First-principles data

* wurtzite GaN (space group P63mc), Ag on Ga's site, charge 0, spin 1, about Cs symmetry, nucleus: Ga with 4 N at 1.92 to 1.96 Å, 3.86 Å from the atom with the most spin, mean of 2 alike: PBEsol on HSE06 geometries (remark: the isotropic part lacks core polarization) A_iso(⁶⁹Ga) -8.74 MHz, dipolar hyperfine coupling T(⁶⁹Ga) (A∥ = A_iso + 2T) 1.60 MHz